First-principles data

With DFT-r2SCAN, we obtain for the complex formed by an Al atom occupying a Zn lattice site and a H interstitial defect in cubic ZnSe (charge 0, C3v symmetry, local vibrational mode: the highest of 3, mainly a stretch of Al-H) (remark: the neighbours' giving way would lower it by roughly 2%) a v = 0 → 1 transition wavenumber in this mode's one-dimensional anharmonic potential of 1660 cm⁻¹, an anharmonic first-overtone frequency of 3269 cm⁻¹, an anharmonic fundamental ν01 after H → D isotopic substitution of 1201 cm⁻¹, a frequency ratio r = ω_H/ωD including anharmonicity of 1.382 and a relative frequency shift due to anharmonicity Δν_anh/ν_harm of -3.1 %.
With DFT-r2SCAN, we obtain for the complex formed by a Ga-site vacancy and a H interstitial defect in CuAu-I ordered In0.5Ga0.5As (#115) (In and Ga in alternate (001) planes (the real alloy is mostly random), charge -2, Cs symmetry, local vibrational mode: the highest of 3, mainly a stretch of As-H) a v = 0 → 1 transition wavenumber in this mode's one-dimensional anharmonic potential of 2067 cm⁻¹, an anharmonic first-overtone frequency of 4021 cm⁻¹, an anharmonic fundamental ν01 after H → D isotopic substitution of 1494 cm⁻¹, a frequency ratio r = ω_H/ωD including anharmonicity of 1.383 and a relative frequency shift due to anharmonicity Δν_anh/ν_harm of -5.0 %.